Computed values

Q: What does r2SCAN+rVV10 give for Sc4Co3Cu (P4/mmm)?
A: The net moment is 0.2 μB per atom.

Q: What does r²SCAN give for NaHgAsO4 (Cmcm)?
A: The net moment is 0.0 μB per atom.

Q: What does r2SCAN+U give for Sr7Ca2Mn3V2O20 (C2/m)?
A: The net moment is 0.0 μB per atom.

Task: estimate the rev-vdW-DF2 result for Ga8ZrGe3Br32 (C2/m).
Answer: net moment 0.0 μB per atom

Q: What does r2SCAN+rVV10 give for BaIrGa3 (Imma)?
A: The net moment is 0.0 μB per atom.

Q: What does r2SCAN+U+rVV10 give for CoP2O6 (C2/c)?
A: The net moment is 0.0 μB per atom.

Task: estimate the HSE result for Sr5Al10Si14O48 (P1).
Answer: net moment 0.0 μB per atom

Task: estimate the r²SCAN result for Lu2HgO4 (Fd-3m).
Answer: net moment 0.0 μB per atom